[r²SCAN+rVV10] HgNpCl5 in P-1: magnetisation = 0.17 T
[RPA+ on HSE06's orbitals] orthorhombic YF3, oxygen hopping between interstitial positions, q = 0 (remark: In earlier runs, with structures that HSE06 relaxed itself, its barrier was 0.74 eV, so r2SCAN's may not suit this or the later methods; this method missed its lab check): migration barrier (in all three dimensions) = 0.85 eV
[r²SCAN+U] NiCr2O4 in Ima2, V_O^× defect, 8c position, (x, y, z) = (0.03, 0.74, 1.0), oxygen-rich environment: formation energy = 5.38 eV
[r²SCAN with HSE06 band edges] Sr5CaAl2O8F2 in Fmm2, Mg on Al's site (remark: further charges may be stable): transition level above valence band (0/-1) = 1.43 eV, transition level below conduction band (0/-1) = 4.57 eV
[HSE06] zinc-blende GaAs in F-43m, In on Ga's site next to S on As's site (remark: shallow levels aren't counted): only stable charge = 1 e
[r2SCAN] CaLaFe2O6 in Pmn2_1: magnetic moment = 0.00 μB/atom
[r2SCAN] (01-15)-oriented palmierite-type Ba3Nb2O8 surface, outermost layer O, subsurface 2 O, from the bulk band edges: electron affinity = 1.20 eV
[r²SCAN+rVV10] (112)-oriented BaAg2BiP surface in P4/nmm, outermost layer P, subsurface Ag: outer atoms move out from slab middle (P) = -0.22 Å
[r²SCAN with HSE06 band edges] beta-NaBH4 in P4_2/nmc, Si_B defect (remark: further charges may be stable): emission width at 300 K (hole capture at charge -1) = 0.88 eV
[PBE0] o-HfO2 in Pca2_1, nearest-neighbor F_O–Al_Hf pair: transition level above valence band (+1/0) = 1.04 eV, transition level above valence band (0/-2) = 5.97 eV
[r²SCAN with HSE06 band edges] 4H-ZnS, V_Zn defect, Wyckoff 2b, x = 1/3, y = 2/3, z = 0.25, at the chemical potential limit most favourable to the defect (remark: further charges may be stable): formation energy with Fermi level at valence band top (charge -2) = 4.50 eV
[HSE06] K4ZnAs2 in R-3m, As_i defect (remark: further charges may be stable): transition level above valence band (+1/0) = 0.41 eV, transition level below conduction band (+1/0) = 1.02 eV, transition level above valence band (0/-1) = 1.34 eV, transition level below conduction band (0/-1) = 0.08 eV
[r2SCAN] YRuSi in Pnma, V_Ru^× defect, ruthenium chemical potential at its upper limit: unrelaxed formation energy = 1.99 eV, change of net moment = 0.0 μB
[r2SCAN] CaCu2F8 in I422, (112) surface, ending in F over 2 F: calculated gap at face = 1.18 eV
[r2SCAN] (110)-oriented stannite Cu2ZnSnS4 surface, outermost layer ZnSnS2, subsurface Cu2S2, from the bulk band edges: ionization potential = 5.36 eV [expt.: Cu2ZnSnS4 (I-4): ionisation energy = 5.28 eV (single crystal, XPS)]
[r²SCAN+rVV10 with HSE06 band edges] InSbS3 in Pnma: p type limit above valence band = 0.77 eV, n type limit below conduction band = 0.21 eV
[r2SCAN] (001)-oriented Y2IrIn8 surface in P4/mmm, outermost layer 2 In, subsurface YIn: work function = 4.38 eV
[r²SCAN+rVV10] MgSb4Te7 in P-3m1, (0001) surface, ending in Te over Sb, Te and Sb, from the bulk band edges: electron affinity = 4.21 eV
[DD-RSH-CAM] MgSO4 in Cmcm, C_O defect, on the 8f position with (x, y, z) = (0, 0.25, 0.06): transition level above valence band (-1/-2) = 7.12 eV, transition level below conduction band (-1/-2) = 3.58 eV
[r²SCAN+rVV10 with HSE06 band edges] alpha-BeI2 in Ibam, Cu_Be defect: transition level above valence band (+1/0) = 0.28 eV, transition level below conduction band (+1/0) = 4.50 eV, transition level above valence band (0/-1) = 1.58 eV, transition level below conduction band (0/-1) = 3.20 eV
[r²SCAN with HSE06 band edges] CdGa4As4S in R3m, V_As defect, Wyck. 3a, frac. coords. 0 0 0.05 (remark: further charges may be stable): zero phonon line (hole capture at charge 0) = 0.72 eV, relaxation energy (hole capture at charge 0) = 0.63 eV
[r2SCAN] HfZr3O8 in P-1, (112) surface, ending in 2 O over 2 O and 2 O, from the bulk band edges: ionization potential = 7.14 eV
[r²SCAN with HSE06 band edges] YSc3O6 in P2_1/m, N_O defect, Wyckoff 2e, x = 0.92, y = 0.25, z = 0.59: transition level above valence band (0/-1) = 1.86 eV, transition level below conduction band (0/-1) = 2.40 eV
[r²SCAN+rVV10] (100)-oriented NaCl-type LaS surface, outermost layer LaS, subsurface LaS: outer atoms move out from slab middle (La) = -0.16 Å, outer atoms move out from slab middle (S) = 0.13 Å